the (100) ordered Cs₀.₅Rb₀.₅BiS₂ surface (space group C2) (d_slab = 15.7 Å) was studied in r2SCAN, where its EA equals 2.58 eV.

A Se_{Sb} center (site 1 of 2) in ordered InAs₀.₅Sb₀.₅ (space group P1) (sublattice concentration 1/8) was studied in r2SCAN, where its lattice parameter a equals 4.487 Å, its unit-cell edge length b equals 7.726 Å, its unit cell dimension c equals 7.756 Å, its mean distance between the dopant and its 4 nearest neighbours equals 2.790 Å and its ΔV/V (per-atom volumes) equals -0.211 %.

A neutral V_{Pd} center in BiPd₂La₂ (space group P4/mbm) (cell size N_atoms = 30) was studied in HSE06, where its density of electronic states g(E) within roughly 0.4 eV on either side of the Fermi level equals 0.512 states/eV per atom.

Within HSE12, the (100) Al₃MoTi₂ surface (space group Cmmm) (d_slab = 4.1 Å) (remark: doubtful: it includes the strain energy of another functional's geometry) is found to have a specific surface energy of 1.79 J/m^2.